Computed values

CaRhSi3 (I4mm, no. 107) was studied in DFT-r2SCAN, where its net spin moment equals 0.00 μB/atom.

Within r2SCAN+rVV10, Na3CrO3F3 (P1, no. 1) is found to have a net spin moment of 0.00 μB/atom.

Within DFT-r2SCAN, Ra2BiNbO6 (R-3, no. 148) is found to have a net spin moment of 0.00 μB/atom.

NaAg2Sn (Fm-3m, no. 225) was studied in DFT-r2SCAN, where its net spin moment equals 0.00 μB/atom.

Li3Ni2Cu3 (P-62m) was studied in DFT-r2SCAN, where its net spin moment equals 0.00 μB/atom.

Within DFT-r2SCAN, AgBe3ScS5 (P3m1, no. 156) is found to have a net spin moment of 0.00 μB/atom.

YRu2As2 (I4/mmm, no. 139) was studied in r2SCAN+rVV10, where its net spin moment equals 0.00 μB/atom.

LiY(CN2)2 (Pbcn, no. 60) was studied in r2SCAN+rVV10, where its net spin moment equals 0.00 μB/atom.